Within r2SCAN meta-GGA, an In atom (bonded to 6 O at 2.09 to 2.36 Å) in amorphous oxide of In and Zn in the atomic ratio 1:2 (sample 1, generated by quenching, no defect introduced) (remark: such values missed their lab check, which had only other elements; a learned potential made the glass) is found to have a quadrupole coupling constant C_Q of ¹¹⁵In of 268 MHz and a ηQ of 0.73.
An In atom (bonded to 6 O; 3.76 Å from the defect) at an O vacancy holding one H (charge -1; as H on metal; the missing O was bonded to 1 In, 1 Ga and 1 Zn; nearest metals In at 1.8 Å, Zn at 1.9 Å, Ga at 2.1 Å, In at 2.7 Å and In at 3.5 Å) in amorphous InGaZnO4 was studied in r2SCAN meta-GGA (remark: such values missed their lab check, which had only other elements; a learned potential made the glass; it may ionize in a larger cell; metals trap two of the electrons, and in HSE06 such forms are almost never as stable as charge +1), where its quadrupole coupling constant C_Q of ¹¹⁵In equals 105 MHz and its ηQ equals 0.57.
An In atom (bonded to 5 O; 3.30 Å from the defect) at interstitial H (charge -1; as H on metal; nearest metals Zn at 1.7 Å, Zn at 1.7 Å, In at 2.5 Å, Ga at 3.0 Å and Zn at 3.2 Å) in amorphous 2:1:1 indium-gallium-zinc oxide was studied in HSE06 on r2SCAN geometries (remark: such values missed their lab check, which had only other elements; a learned potential made the glass; usually not the lowest form at this charge), where its quadrupole coupling constant C_Q of ¹¹⁵In equals 295 MHz.
Within LAK on r2SCAN geometries, an In atom (bonded to 5 O and 1 H; to 5 O without the defect; 2.03 Å from the defect) at interstitial H (charge -1; as H on metal; nearest metals In at 1.8 Å, In at 2.0 Å, In at 3.1 Å, In at 3.4 Å and In at 3.4 Å) in In2O3 (amorphous) (remark: such values missed their lab check, which had only other elements; a learned potential made the glass; usually not the lowest form at this charge; includes a lasting rearrangement of the glass; the sign means little, as η is near 1) is found to have a quadrupole coupling constant C_Q of ¹¹⁵In of 145 MHz.
An In atom (with a share of the trapped electrons; neighbours O at 2.07, 2.22 and 2.39 Å; nearest metal Zn at 2.75 Å; 1.7 Å from the defect) at an O vacancy (charge 0; the missing O was bonded to 1 In, 2 Ga and 1 Zn; nearest metals In at 1.7 Å, Ga at 2.0 Å, Zn at 2.1 Å, Ga at 2.2 Å and In at 3.7 Å) in amorphous In-Ga-Zn oxide (In:Ga:Zn = 3:1:2) was studied in LAK on r2SCAN geometries (remark: such values missed their lab check, which had only other elements; a learned potential made the glass; it may ionize in a larger cell), where its quadrupole coupling constant C_Q of ¹¹⁵In equals -428 MHz and its ηQ equals 0.50.
An In atom (bonded to 5 O; 3.06 Å from the defect) at an O vacancy holding two H (charge 0; as two H on metals; the missing O was bonded to 2 In and 1 Zn; nearest metals Zn at 1.9 Å, In at 2.0 Å, In at 2.1 Å, In at 3.1 Å and In at 3.4 Å) in amorphous oxide of In and Zn in the atomic ratio 1:1 was studied in r2SCAN meta-GGA (remark: such values missed their lab check, which had only other elements; a learned potential made the glass; includes a lasting rearrangement of the glass), where its quadrupole coupling constant C_Q of ¹¹⁵In equals 241 MHz and its ηQ equals 0.69.
An In atom (bonded to 5 O at 2.03 to 2.25 Å) in amorphous In-Ga-Zn oxide (In:Ga:Zn = 5:1:3) (defect-free, quenched sample 4) was studied in r2SCAN meta-GGA (remark: such values missed their lab check, which had only other elements; a learned potential made the glass), where its quadrupole coupling constant C_Q of ¹¹⁵In equals -304 MHz and its ηQ equals 0.30.
Within r2SCAN meta-GGA, an In atom (with a share of the trapped electrons; neighbours O at 2.13, 2.16, 2.22 and 2.26 Å; nearest metal In at 2.80 Å; 2.09 Å from the defect) at an O vacancy holding one H (charge -1; as H on metal; the missing O was bonded to 2 In and 2 Ga; nearest metals Ga at 2.0 Å, In at 2.1 Å, In at 2.2 Å, Ga at 2.2 Å and In at 3.5 Å) in amorphous 3:2:1 indium-gallium-zinc oxide (remark: such values missed their lab check, which had only other elements; a learned potential made the glass; metals trap two of the electrons, and in HSE06 such forms are almost never as stable as charge +1) is found to have a quadrupole coupling constant C_Q of ¹¹⁵In of -291 MHz and a ηQ of 0.60.
An In atom (bonded to 5 O at 2.08 to 2.20 Å) in amorphous 10:1:1 indium-gallium-zinc oxide (sample 2, generated by quenching, no defect introduced) was studied in LAK on r2SCAN geometries (remark: such values missed their lab check, which had only other elements; a learned potential made the glass), where its quadrupole coupling constant C_Q of ¹¹⁵In equals 171 MHz.
An In atom (bonded to 5 O; 3.83 Å from the defect) at an O vacancy holding two H (charge 0; as two H on metals; the missing O was bonded to 1 In and 2 Ga; nearest metals Ga at 1.9 Å, Ga at 2.0 Å, In at 2.3 Å, In at 3.2 Å and Ga at 3.2 Å) in amorphous oxide of In and Ga in the atomic ratio 3:1 was studied in HSE06 on r2SCAN geometries (remark: such values missed their lab check, which had only other elements; a learned potential made the glass), where its quadrupole coupling constant C_Q of ¹¹⁵In equals 261 MHz.
Within r2SCAN with semicore states, an In atom (bonded to 6 O at 2.00 to 2.40 Å) in amorphous oxide of In and Ga in the atomic ratio 1:1 (sample 4, generated by quenching, no defect introduced) (remark: such values missed their lab check, which had only other elements; a learned potential made the glass) is found to have a quadrupole coupling constant C_Q of ¹¹⁵In of -395 MHz.
Within HSE06 on r2SCAN geometries, an In atom (with a share of the trapped electrons; neighbours O at 2.04, 2.06, 2.17 and 2.36 Å; nearest metal Ga at 2.66 Å; 1.77 Å from the defect) at an O vacancy (charge 0; the missing O was bonded to 3 In and 1 Ga; nearest metals Ga at 1.6 Å, In at 1.8 Å, In at 2.4 Å, In at 2.7 Å and In at 3.4 Å) in amorphous In-Ga-Zn oxide (In:Ga:Zn = 3:1:1) (remark: such values missed their lab check, which had only other elements; a learned potential made the glass) is found to have a quadrupole coupling constant C_Q of ¹¹⁵In of -233 MHz and a ηQ of 0.63.